Simulation summary

Q: What does r2SCAN+rVV10//rev-vdW-DF2 give for the reaction SiH2I* → SiH2* + I* on Si-terminated C49-TiSi2(021) (axes a < c < b) (remark: not checked against measurements)?
A: The ΔE$_{rxn}$ (species adsorbed separately) is -0.63 eV.

Q: What does optB88-vdW//r2SCAN+rVV10 give for the reaction [S]* + ZrCl4 → Cl* + [S]ZrCl3* at a full inhibitor layer of butanethiol (bound by BuSH → C4H9* + S* + ½ H2; 2.7 per nm²) on bare W(110) (1.48 nm² cell) (remark: not checked against measurements)?
A: The ΔE, separated reactants → adsorbed products is -0.81 eV and the ΔE, separated reactants → separated products is 3.81 eV.

Task: estimate the optB88-vdW//r2SCAN+rVV10 result for the reaction HfCl4 → HfCl3* + Cl* at a full inhibitor layer of (dimethylamino)trimethylsilane (bound by SiMe3(NMe2) → SiC4H12N* + CH3*; 0.9 per nm²) on unpassivated a-Al$_2$O$_3$ slab without adsorbates (1.11 nm² supercell) (remark: not checked against measurements; in the adsorbed product the ligand only bridges to the surface; one patch of a glass that a learned potential made).
Answer: ΔE, separated reactants → adsorbed products -1.81 eV

Task: estimate the HSE06-D3(BJ)//r2SCAN+rVV10 result for the etch step (*N)2SiF2 + HF(g) + NH3(g) → (*N)SiF3 + *NH + NH3(g) (HF breaking the Si-N back bond, with NH3 as the proton's relay; once the site has reacted with 1 HF) on amorphous Si3N4 with 4.3 NH2 and 4.3 NH per nm² (at the Si that starts bonded to F at 1.59, F at 1.61, N at 1.73 and N at 1.75 Å, whose 1.75 Å bond breaks, 1.16 nm² cell) (remark: not checked against measurements; its edge-sharing tetrahedra may be unusually reactive; one patch of a glass that a learned potential made; one site of one small amorphous model; the surface is metastable, as it has a lower form).
Answer: E(separated products) − E(separated reactants) -1.29 eV, adsorbed product complex energy with respect to the isolated reactants -1.72 eV and desorption energy E$_{des}$ of the volatile product 0.44 eV

Task: estimate the RPBE//r2SCAN+rVV10 result for the etch step *CuCl + *Cl → CuCl2(g) (the Cu is an adatom, and takes Cl from the terrace) on Cu(111) with a terrace Cl density of 1.1 per nm² (0.88 nm² surface cell) (remark: not checked against measurements; the open-shell product is less sure).
Answer: E$_{rxn}$ to the isolated products 1.57 eV and ΔE$_{des}$ of the gaseous product 1.85 eV

Task: estimate the rev-vdW-DF2 result for Al(C$_2$H$_5$)* → Al* + C$_2$H$_5$* on the Al/Rh-terminated RhAl(110) surface (remark: this method puts whole depositions too far uphill).
Answer: ΔE$_{rxn}$ (species adsorbed separately) 0.88 eV

Q: What does HSE06-D3(BJ)//r2SCAN+rVV10 give for the reaction O-H* + Ru(C6H6)(chd) → O-Ru(chd)(C6H6·H)* (Ru(C6H6)(chd) = (benzene)(1,3-cyclohexadiene)ruthenium) on amorphous MoO$_3$ with 4.1 × 10¹⁴ OH/cm² (model of Mo native oxide) (1.46 nm² supercell) (remark: not checked against measurements; one patch of a glass that a learned potential made)?
A: The ΔE, separated reactants → adsorbed products is -1.25 eV.

Q: What does r2SCAN+rVV10//rev-vdW-DF2 give for SiHF$_3$* dissociation to SiF$_3$* + H* at the (321) surface of molybdenum (remark: not checked against measurements)?
A: The ΔE$_{rxn}$ (species adsorbed separately) is -2.00 eV.

Q: What does optB88-vdW//rev-vdW-DF2 give for splitting of chemisorbed RuH(PF$_3$)$_4$ into adsorbed Ru(PF$_3$)$_4$ and a hydrogen adatom on Al-terminated RuAl(100) (remark: this method puts whole depositions too far uphill)?
A: The ΔE$_{rxn}$ (species adsorbed separately) is -0.64 eV.

Q: What does r2SCAN on r2SCAN+rVV10 geometries give for the reaction Si-H + HBr → Si-Br + H2 of one molecule with one Si-H bond in a-SiN:H ([H] = 20 at.%, cell composition Si$_{44}$N$_{62}$H$_{26}$) (site-averaged over 3 representative bonds) (remark: the same calculation in r2SCAN+rVV10 missed its lab check on reaction energies; the glass is a bond-switching model; many such bonds gave no path)?
A: The reaction energy ΔE (from the isolated molecule and bare glass, byproduct released as gas, negative if favorable) is 0.31 eV.

Q: What does rev-vdW-DF2//r2SCAN+rVV10 give for the etch step (*Si)(*SiH)SiH2 + H(g) → (*Si)SiH3 + *SiH• (H• breaking the Si-Si chain bond; once the site has reacted with 1 H2) on Si(110) surface with each topmost Si atom bonded to one H atom (1.25 nm² surface cell) (remark: not checked against measurements)?
A: The reaction energy E$_{rxn}$ of product formation at the best site located, referenced to infinitely separated reactants is -1.02 eV.

Task: estimate the RPBE//rev-vdW-DF2 result for the elementary step CH$_2$NH* → CH$_2$N* + H* on the Ni-terminated (100) surface of δ-Ni$_2$Si (axes b < a < c) (remark: not checked against measurements).
Answer: ΔE$_{rxn}$ (species adsorbed separately) 0.18 eV

Task: estimate the optB88-vdW//rev-vdW-DF2 result for scission of a ring bond in cyclo[C(CHC)CHCHCHCH]*, yielding CHCHC(CHC)CHCH*, on Ni(111) (remark: not checked against measurements).
Answer: ΔE$_{rxn}$ (species adsorbed separately) 0.79 eV

Q: What does r2SCAN+rVV10 give for the reaction Ru(chd)(CO)3 → Ru(chd)(CO)2* + CO (Ru(chd)(CO)3 = tricarbonyl(1,3-cyclohexadiene)ruthenium) at a full inhibitor layer of bis(dimethylamino)dimethylsilane (bound by SiMe2(NMe2)2 + H* → SiC4H12N* + C2H7N; 0.7 per nm²) on methyl-terminated amorphous SiO$_2$ with residual OH (2.8 Si-CH$_3$ and 1.4 OH per nm²), a model of SiOCH (1.45 nm² supercell) (remark: not checked against measurements; one patch of a glass that a learned potential made; the slab may have a lower form)?
A: The ΔE, separated reactants → separated products is 1.47 eV.

Task: estimate the rev-vdW-DF2 result for the SiIOH* → SiOH* + I* step on ruthenium/silicon-terminated CsCl-type RuSi(110) (remark: not checked against measurements).
Answer: ΔE$_{rxn}$ (species adsorbed separately) -0.43 eV

Task: estimate the r2SCAN+rVV10 result for the etch step *PtCl + *Cl → PtCl2(g) (the Pt is an adatom, and takes Cl from the terrace) on Pt(111) with a terrace Cl density of 3.7 per nm² (1.07 nm² surface cell) (remark: not checked against measurements; its electronic state is in doubt).
Answer: surface reaction energy before product desorption -0.25 eV and E(adsorbed product, lowest form found) − E(reactant state) -0.49 eV

Task: estimate the optB88-vdW//r2SCAN+rVV10 result for the reaction BuSH → C4H8* + HS* + H* (in which further bonds part too; BuSH = butanethiol) on clean CoSi$_2$(111) surface with Si-Co-Si trilayer termination (1.10 nm² supercell) (remark: not checked against measurements; other bonds change too).
Answer: ΔE, separated reactants → adsorbed products -1.23 eV

Task: estimate the r2SCAN+rVV10//rev-vdW-DF2 result for the reaction HfCpN* → HfN* + (Cp)* on Hf/N-terminated HfN(100) (remark: this method puts whole depositions too far uphill; the program warned about an electronic state).
Answer: ΔE$_{rxn}$ (species adsorbed separately) 0.59 eV

Q: What does optB88-vdW//rev-vdW-DF2 give for Al(CH$_3$CH(CH$_2$)CH$_3$)2Cl* dissociation to Al(CH$_3$CH(CH$_2$)CH$_3$)Cl* + CH$_3$CH(CH$_2$)CH$_3$* on the Al/Ir termination of IrAl(110) (remark: this method puts whole depositions too far uphill; an adsorbate has partly split)?
A: The ΔE$_{rxn}$ (species adsorbed separately) is -0.30 eV.

Q: What does r2SCAN on r2SCAN+rVV10 geometries give for the reaction Si-O + H2S → Si-SH + H-O of one molecule with one Si-O bond in organosilicate glass (SiCOH) with two methyl groups to three Si (modelled as Si27C18O45H54) (lowest found in a search over such bonds) (remark: the same calculation in r2SCAN+rVV10 missed its lab check on reaction energies; the glass is a bond-switching model)?
A: The energy of the product minus that of the free molecule plus the empty glass is 0.44 eV.

Q: What does RPBE//rev-vdW-DF2 give for the reaction Ru(EtCp)(dmpd)* → Ru(dmpd)* + (EtCp)* on Ru(0001) (dmpd: 2,4-dimethylpentadienyl) (remark: this method puts whole depositions too far uphill; an adsorbed state has a lower form, perhaps behind a barrier)?
A: The ΔE$_{rxn}$ (species adsorbed separately) is -1.31 eV.

Q: What does optB88-vdW//rev-vdW-DF2 give for the decomposition CoH* ⟶ Co* + H* over Al/Co-terminated CoAl(110) (remark: this method puts whole depositions too far uphill; the program warned about an electronic state)?
A: The ΔE$_{rxn}$ (species adsorbed separately) is -0.38 eV.

Q: What does optB88-vdW//r2SCAN+rVV10 give for the reaction [C2F3O2]* + HfCl4 → Cl* + [C2F3O2]HfCl3* at a full inhibitor layer of CF3COOH (bound by CF3COOH + OH* → C2O2F3* + H2O; 4.2 per nm²), less one molecule per cell, on amorphous HfO2 with 6.7 OH per nm² (1.19 nm² cell) (remark: not checked against measurements; one patch of a glass that a learned potential made)?
A: The ΔE, separated reactants → adsorbed products is -0.54 eV.

Task: estimate the r2SCAN+rVV10//rev-vdW-DF2 result for the reaction CHNH2* → CHNH* + H* on Si-terminated Mo3Si(110) (remark: not checked against measurements).
Answer: ΔE$_{rxn}$ (species adsorbed separately) 0.37 eV

Q: What does optB88-vdW//rev-vdW-DF2 give for the elementary step Si$_2$Cl$_6$* → SiCl$_2$SiCl$_3$* + Cl* on the Si-terminated (011) surface of IrSi (axes b < a < c) (remark: not checked against measurements)?
A: The ΔE$_{rxn}$ (species adsorbed separately) is -1.63 eV.

Task: estimate the rev-vdW-DF2 on r2SCAN+rVV10 geometries result for the reaction B-O + NH3 → B-NH2 + H-O of one molecule with one B-O bond in amorphous Si$_{28}$B$_6$P$_4$O$_{75}$ (BPSG, 3 B : 2 P : 14 Si) (one representative 1.35 Å B–O bond in a 149° B–O–Si linkage, with 3 O ligands on the attacked B and 1 B and 1 Si on the leaving O) (remark: the same calculation in r2SCAN+rVV10 missed its lab check on reaction energies; the glass is a bond-switching model).
Answer: energy of the product minus that of the free molecule plus the empty glass 0.27 eV

Q: What does rev-vdW-DF2 give for the reaction Si3H8* + I* → SiH3SiH2SiH2* + HI* on Si-terminated ZrSi2(021) (axes c < a < b) (remark: not checked against measurements; a pose with a barely broken bond is lower)?
A: The ΔE$_{rxn}$ (species adsorbed separately) is 0.55 eV.

Task: estimate the r2SCAN+rVV10 result for the reaction Si-O + NH3 → Si-NH2 + H-O of one molecule with one Si-O bond in amorphous SiOCN with 11% H (modelled as Si40O40N18C10H14) (at one 1.63 Å bond picked as typical, with the attacked Si bonded to 1 O, 2 N and 1 C, and the leaving O to 2 Si at an angle of 114° to the bond) (remark: this method missed its lab check on reaction energies; the glass is a bond-switching model).
Answer: energy of the product minus that of the free molecule plus the empty glass 1.70 eV

Task: estimate the r2SCAN+rVV10//rev-vdW-DF2 result for the reaction Ni(Me-amd)* → Ni(CH3NC(CH2)NCH3)* + H* on Si-terminated NiSi2(111) (Me-amd: N,N'-dimethylacetamidinate) (remark: this method puts whole depositions too far uphill).
Answer: ΔE$_{rxn}$ (species adsorbed separately) 0.93 eV

Task: estimate the RPBE//rev-vdW-DF2 result for the reaction cyclo[CCCHCHCHCH]* → cyclo[CCCCHCHCH]* + H* on Ir(211) (remark: not checked against measurements).
Answer: ΔE$_{rxn}$ (species adsorbed separately) -0.19 eV

Task: estimate the optB88-vdW//rev-vdW-DF2 result for the reaction Al(CH3)* + H* → Al* + CH4* on Rh(211) (remark: this method puts whole depositions too far uphill).
Answer: ΔE$_{rxn}$ (species adsorbed separately) 0.18 eV

Q: What does optB88-vdW//rev-vdW-DF2 give for the reaction Mo(NH)F5* → MoNF5* + H* on Mo/N-terminated β-Mo2N(001) (remark: this method puts whole depositions too far uphill)?
A: The ΔE$_{rxn}$ (species adsorbed separately) is -0.52 eV.